* Cu (Fm-3m), Co-S pair (Co on Cu's site and S on Cu's site), 108-site supercell: DFT (r2SCAN) Co–S distance in the lowest-energy configuration found 2.36 Å